Simulation summary

Calculations on Cu2CdHfSe2Te2 (Fmm2) with r²SCAN+D3(BJ) yield a computed smallest direct gap of 1.040 eV.

Calculations on α-Hg3S2Cl2 with HISS+SOC yield a computed band gap of 3.61 eV. In experiments on Hg3S2Cl2 (I213), the band gap is 2.56 eV (indirect).

With PBEsol+U, we obtain for MgZn2O3 (I-4m2) (+1% isotropic strain within the (001) plane) an energy relative to the unstrained cell of 0.678 meV/atom and a mean in-plane stress, positive in tension of 1.010 GPa.

With r²SCAN, we obtain for SrMn2NAs (Cmcm) (in the CaMn2NAs lattice) a lowest optical phonon at the zone centre (negative if imaginary) of 119.6 cm⁻¹.

With DFT-LDA, we obtain for TaO2 (P-3m1) a density of states within about 0.2 eV of the Fermi level of 0.703 states/eV per atom and a mean Fermi velocity of 3.134 10⁵ m/s.

Calculations on CoPtNiSi3 (R3m) with GGA-PBEsol yield a formation energy of -0.43 eV/atom.

With GGA-PBEsol, we obtain for Cd2Al2O5 (Ima2) a formation energy of -2.13 eV/atom.

Calculations on PdCo8 (I4/mmm) (+2% isotropic strain within the (001) plane) with MEAM (force field) yield a volume of 11.8 Å³/atom.

With HSEsol, we obtain for AgCuHgGeTe4 (I-4) a computed smallest direct gap of 0.281 eV.

With SG4, we obtain for BaCaLaNbO6 (Cm) a computed band gap of 3.44 eV.

Calculations on Ru4RhAl5 (P4/m) with PET-OMAD-S (machine-learned potential) yield a lowest optical phonon at the zone centre (negative if imaginary) of 130.2 cm⁻¹.

Calculations on CoPdSn2 (P-3m1) (in the CoCuSn2 lattice) with GGA-PBEsol yield a resistivity times mean free path, ρλ (in the basal plane) of 7.227 10⁻¹⁶ Ω m² and a resistivity times mean free path, ρλ (along c) of 17.41 10⁻¹⁶ Ω m².

Calculations on HfSn2Se6 (C2/m) with HSE yield a computed smallest direct gap of 1.104 eV and a hole mass (harmonic mean over directions) of 0.426 m_e.

Calculations on CrRh (Pmma) with SevenNet-l3i5 (machine-learned potential) yield a formation energy of -0.11 eV/atom.

Calculations on InGa2AlSb4 (Amm2) with B3LYP yield a computed band gap of 1.03 eV.

Calculations on Bi2Pd (Fm-3m) with RPA@r²SCAN yield a formation energy of -0.26 eV/atom.

Calculations on In3GaP2As2 (Amm2) (shear strain of +2.25% between the [100] and [010] directions) with PET-MAD-S 1.6 (machine-learned potential) (remark: without LO-TO splitting) yield a highest zone-center phonon frequency of 320 cm-1.

Calculations on WRu2Ag (Ama2) with GGA-PBEsol yield a density of states within about 0.2 eV of the Fermi level of 0.778 states/eV per atom, a shear modulus (Hill average) of 123.1 GPa, a Young's modulus (Hill average) of 321.5 GPa, a Poisson's ratio (Hill average) of 0.306, a longitudinal speed of sound in a polycrystal of 5.577 km/s and a transverse speed of sound in a polycrystal of 2.947 km/s.

With PET-OMAD-S (machine-learned potential), we obtain for CdZn5STe3Se2 (Cm) a bulk modulus of 53 GPa.

Calculations on CaBi2S3O (Cm) with HSE yield a computed band gap of 1.75 eV.

With GGA-PBEsol, we obtain for Y2Zn2Al4SiGe (Amm2) a density of 4.784 g/cm³, a mean distance to the nearest neighbour of 2.557 Å, a lattice constant a of 5.738 Å, a lattice constant b of 5.742 Å, a lattice constant c of 10.90 Å and a mean distance from the Y site to its 16 nearest neighbours of 3.251 Å.

Calculations on ScHfTi2O4 (P2/m) (in the ScHfTi2N4 lattice) with HSEsol yield a density of states within about 0.2 eV of the Fermi level of 0.360 states/eV per atom.

With PBEsol+D3, we obtain for SrPH (R3m) a computed band gap of 0.53 eV.

Calculations on CaCu2Ag2 (I4/mmm) with GGA-PBEsol yield a formation energy of -0.04 eV/atom.

With GGA-PBEsol, we obtain for Mg2GeTe4 (I-42m) an elastic constant C33 of 24.36 GPa, an elastic constant C44 of 14.18 GPa, a Poisson's ratio (Hill average) of 0.340, a longitudinal speed of sound in a polycrystal of 2.728 km/s, a transverse speed of sound in a polycrystal of 1.343 km/s and an elastic Debye temperature of 138.5 K.

With r²SCAN, we obtain for Ta2Mo2CN (Pm) a density of 12.35 g/cm³, a mean distance to the nearest neighbour of 2.124 Å, a lattice constant a of 4.702 Å, a lattice constant b of 3.095 Å, a lattice constant c of 5.359 Å and a β of the conventional cell of 90.03 °.

With EAM (force field), we obtain for NiFe3 (Pmmm) (remark: doubtful: it relaxed to a cell whose proportions differ from the given one's by over 8%) a lowest optical phonon at the zone centre (negative if imaginary) of 76.76 cm⁻¹.

With GGA-PBEsol, we obtain for ZrTaNb2Ge2 (P4mm) a volume of 17.4 Å³/atom.

Calculations on Sc3GaO (Pmmm) with HISS yield a density of states within about 0.2 eV of the Fermi level of 0.376 states/eV per atom.

Calculations on Pt3Si (I4/mcm) with GGA-PBEsol yield a computed band gap of 0.00 eV.

Calculations on Cu2CdSiS3Se (Cm) with MACE-MPA-0 (machine-learned potential) yield a volume of 20.5 Å³/atom.

Calculations on AgAl (P2/m) with r²SCAN yield a lattice constant a of 4.741 Å, a lattice constant b of 2.884 Å, a lattice constant c of 7.204 Å, a density of 6.823 g/cm³, a mean distance to the nearest neighbour of 2.760 Å and a β of the conventional cell of 91.27 °.